Compound, System, Functional, Remark, Result
"clean (010) face of orthorhombic NiSi (Pnma, shortest axis b)", "surface Si atom (bonded to 4 Ni and Si, and to O of the adsorbate; level with the adsorbate-free surface's top heavy atom) beside intact adsorbed W(CO)6, adsorbed at a surface density of 0.89 × 10¹⁴ per cm²", r²SCAN ΔSCF on r²SCAN+rVV10 geometries, "its lab check passed, but had no case like this; the thin slab distorts; the surface is metastable, as it has a lower form; a bond of the surface opens", "Fermi-referenced Si 2p3/2 XPS binding energy calibrated to a single measured peak 99.92 eV; E_B(Si 2p3/2) − E_B(substrate Si 2p3/2) 0.35 eV; Si 2p3/2 XPS shift due to initial-state effects, measured from the substrate's own peak 0.26 eV; screening component of the substrate-referenced silicon 2p3/2 binding-energy shift 0.09 eV"
amorphous phase of In-Ga-Zn-O with 2:1:2 cation stoichiometry, "O atom (bonded to 1 Ga and 3 Zn at 1.90 to 2.08 Å), pristine structure from quench run 1", HSE06 on r²SCAN geometries, such values missed their lab check; a learned potential made the glass, C_Q(¹⁷O) -2.63 MHz
4H-SiC, "tungsten incorporated on the silicon sublattice, 4H polytype, charge +1, spin 1/2, on the quasi-cubic site of Si, about Cs symmetry, nucleus: Si with 4 C at 1.87 to 1.90 Å, 3.14 Å from the atom with the most spin, mean of 2 alike", PBEsol on HSE06 geometries, the isotropic part lacks core polarization, ²⁹Si a_iso -19.3 MHz; A_dip(²⁹Si) (A∥ = A_iso + 2A_dip) -1.42 MHz
low-density amorphous InGaZnO4 (5.53 g/cm³), "O atom (bonded to 3 In and 1 Zn; 2.82 Å from the defect) at an O vacancy holding one H (charge -1; as H on metal; the missing O was bonded to 3 In and 1 Ga; nearest metals Ga at 2.0 Å, In at 2.2 Å, In at 2.3 Å, In at 2.7 Å and In at 3.0 Å)", LAK on r²SCAN geometries, "such values missed their lab check; a learned potential made the glass; metals trap two of the electrons, and in HSE06 such forms are almost never as stable as charge +1", C_Q(¹⁷O) 1.58 MHz
amorphous phase of In-Ga-Zn-O with 1:2:1 cation stoichiometry, "O atom (bonded to 1 Ga and 3 Zn; 3.53 Å from the defect) at an O vacancy (charge +2; the missing O was bonded to 1 In, 2 Ga and 1 Zn; nearest metals Ga at 2.4 Å, Zn at 2.5 Å, In at 2.5 Å, Ga at 2.8 Å and Ga at 3.6 Å)", LAK on r²SCAN geometries, such values missed their lab check; a learned potential made the glass, C_Q(¹⁷O) -3.02 MHz
reaction Rh(acac)(cod)* → Rh(cyclo[CH2CH2CHCHCH2CHCHCH])(acac)* + H* on Rh(111) precovered with 2.5 CH3 per nm², "1.57 nm² cell, acac: acetylacetonate, cod: 1,5-cyclooctadiene", rev-vdW-DF2, "this method missed its lab check on clean surfaces' barriers; the layer rearranges into a higher form than its reference, and a lower one may exist; the search may have missed a lower arrangement of the layer", activation energy from the adsorbed reactant 0.88 eV
Au_2 on single-layer WSe2, most favorable lying-down configuration, r²SCAN+rVV10, -, "d_min(Au-Au) in the cluster 2.54 angstrom; shortest bond length to surface Se 2.71 angstrom; Bader net charge on the supported cluster (positive = electron-deficient) -0.10 e; μ_spin(cluster), Hirshfeld 0.0 Bohr magnetons; adhesion energy of the cluster to the support, without cluster relaxation energy (positive = attractive) 1.09 eV"
"rearranged form of bare β-Ga2O3(010), after replacing 10.2 O per nm² by S", "reaction O(surface) + H2S(g) → S(surface) + H2O(g), 1.37 nm² surface cell", r²SCAN+rVV10, "not checked against measurements; a rebuilt layer, which a real surface needn't reach", mean ΔE_rxn from zero up to this coverage -0.55 eV; average reaction energy from 7.3 per nm² to this coverage 0.06 eV
H-covered In0.25Ga0.75N(0001)-(2×2) surface with N adatoms, "reaction Mg(C5H5)2(g) + H* → MgC5H5* + C5H6(g) (exchange with a surface group; the molecule's C atom bonds to the surface group's H atom, and the rest of the molecule stays on the surface) at a surface N adatom, 1.11 nm² surface cell", transition-state theory on ωB97M-V//r²SCAN+rVV10, not checked against measurements; one random arrangement of the alloy; the products lie above the transition state, log10(k/s⁻¹) from the adsorbed state at 700 °C 2.4; log10(k/s⁻¹) from the adsorbed state at 900 °C 4.2; log10(k/s⁻¹) from the adsorbed state at 1100 °C 5.5
gas-phase dissociative electron attachment e⁻ + NEtMe → CH3CH2NCH2 + H⁻, parent molecule: ethylmethylaminyl radical, r²SCAN-D4//ωB97X-D3(BJ), not checked against measurements, "E_th (thermochemical, 0 K) 0.99 eV"
gaseous GaMe2(hfac), name: (hexafluoroacetylacetonato)dimethylgallium, PBE0-D3(BJ)//ωB97X-D3(BJ), not checked against measurements, vertical ionization energy 9.29 eV; adiabatic ionization energy 8.86 eV; vertical electron affinity 1.42 eV; electron affinity (adiabatic) 1.99 eV; anion vertical detachment energy 2.51 eV
reaction Ni(dmap)2* → Ni(CH3N(CH2)CH2CH(CH3)O)(dmap)* + H* on Ni(111), dmap: 1-dimethylamino-2-propoxide, optB88-vdW//rev-vdW-DF2, the same calculation in rev-vdW-DF2 missed its lab check, "activation energy from the adsorbed reactant 0.92 eV; transition-state level on the energy profile, with the gas-phase reactant as zero -1.61 eV"
"polar orthorhombic (Pca21) ZrO2 with La on 6.25% of the cation sites, Al on 6.25% of the cation sites and compensating vacancies on 3.12% of the O sites", "stress-free, one quasi-random Zr28La2Al2O62 cell, uniform polarization reversal with the polar and spacer layers swapping roles", HSE06 on r²SCAN+rVV10 geometries, the polar phase is strongly distorted; includes an atom's hop to another site, calculated energy gap (at the transition state) 5.2 eV
Σ29 (423)[11-2] symmetric tilt grain boundary in CsCl-type NiAl, -, DFT (PBEsol), not checked against measurements, work of separation into two free surfaces 3.23 J m-2
"dehydrated surface of amorphous SiO2 with strained, exposed silicon sites and free OH groups at 1.4 nm⁻²", "band of the bend of OH bonded to Si (mixed with the Si-O stretch of OH bonded to Si; one mode per cell) at the reacting site before the step O-H* + SiMe3(NMe2) → O-SiMe3* + HNMe2, cell area 1.5 nm²", rev-vdW-DF2, "such values missed their lab check in r2SCAN+rVV10; one small patch, and a learned potential made the glass", harmonic normal-mode frequency 835 1/cm
amorphous phase of In-Ga-Zn-O with 10:1:1 cation stoichiometry, "O atom (bonded to 4 In; 3.13 Å from the defect) at an O vacancy holding one H (charge -1; as H on metal; the missing O was bonded to 4 In; nearest metals In at 2.2 Å, In at 2.2 Å, In at 2.2 Å, In at 2.3 Å and In at 3.6 Å)", LAK on r²SCAN geometries, "such values missed their lab check; a learned potential made the glass; it may ionize in a larger cell; metals trap two of the electrons, and in HSE06 such forms are almost never as stable as charge +1; the sign means little, as η is near 1", C_Q(¹⁷O) 1.50 MHz
anatase-type TiO2 with Ti-site co-doping by 3 Ga and 3 Ta per 8 formula units, "one SQS supercell relaxed to zero stress, P1 symmetry, parent anatase axes, a ≤ b, clamped single-domain response at 0 K", DFT (PBEsol), the same calculation in r2SCAN+rVV10 missed its lab check, "effective k value along b over ±1 MV/cm 40.2; induced polarisation along the b axis at 1 MV/cm, in the stiffer sense 3.40 μC/cm²; W_st (1 MV/cm, E ∥ b, stiffer sense) 1.68 J/cm³; induced polarization along b at 1 MV/cm for the field polarity with the larger response 3.53 μC/cm²; charged energy density for a b-axis field of 1 MV/cm with the dielectrically softer polarity 1.76 J/cm³"
gas-phase dissociative electron attachment e⁻ + SMe → H2CS + H⁻, parent molecule: methanethiyl radical, CCSD(T)//ωB97X-D3(BJ), not checked against measurements, "E_th (thermochemical, 0 K) 1.45 eV"
gaseous RhMeCl2, name: dichloro(methyl)rhodium, ωB97M-V//ωB97X-D3(BJ), a ground state's spin is unsure, energy of the optimised cation relative to the vertically ionised molecule -0.20 eV; ΔE for anion relaxation from the neutral equilibrium structure -0.17 eV
reaction Mo((CH3)3CN)(N(CH3)2)2* → Mo(N(CH3)2)2* + (CH3)3CN* on Si-terminated tetragonal MoSi2(112), -, harmonic transition-state theory on rev-vdW-DF2, "this method missed its lab check on barriers; the barrier may be far too high, as the path may not begin at the reactant's lowest pose", "log10(k_f/s⁻¹) at 200 °C 3.4; log10(k_f/s⁻¹) at 300 °C 5.1; log10(k_f/s⁻¹) at 400 °C 6.2; log10 of the reverse rate constant in s⁻¹ at 300 °C, per site at unit coverages -2.4"
amorphous In-Zn oxide (In:Zn = 1:5), "O atom (bonded to 1 In and 3 Zn; 3.43 Å from the defect) at interstitial H (charge +1; as a hydroxyl; nearest metals Zn at 2.5 Å, Zn at 2.5 Å, Zn at 2.5 Å, Zn at 2.6 Å and Zn at 2.7 Å)", r2SCAN meta-GGA, "such values missed their lab check; a learned potential made the glass; the sign means little, as η is near 1", C_Q(¹⁷O) 0.95 MHz; electric field gradient asymmetry parameter 0.90
gas-phase SnF2(NH2) fragmenting into SnF(NH2) and atomic fluorine, -, ωB97M-V//ωB97X-D3(BJ), not checked against measurements, 0 K bond dissociation energy 2.91 eV
single Cu adatom at a B-type step on Cu(111) with Ge in every other edge site, -, transition-state theory on r²SCAN+rVV10, this method missed its lab check on barriers; the added element's arrangement is assumed, single-path hop rate of a step-attached adatom along the step foot at 25 °C 150000 s⁻¹; single-path hop rate of a step-attached adatom along the step foot at 100 °C 4.3e+06 s⁻¹; single-path hop rate of a step-attached adatom along the step foot at 250 °C 1.9e+08 s⁻¹; single-path hop rate of a step-attached adatom along the step foot at 400 °C 1.6e+09 s⁻¹
fluorosilicate glass (SiOF) with 7 atomic percent fluorine (model composition Si36F8O68), "one Kr atom, in the limiting constriction of one cell, whose centre lies 2.34 Å from the nearest atom of the undistorted network, shortest contact 2.87 Å for Kr···F", r²SCAN on r²SCAN+rVV10 geometries, not checked against measurements; the glass is a bond-switching model, "overall permeation barrier along the optimal minimum-energy path (MEP) through the glass, referenced to the isolated gas species 0.74 eV; migration barrier from the lowest-energy site to the highest saddle point on the most favorable path through the glass 0.83 eV"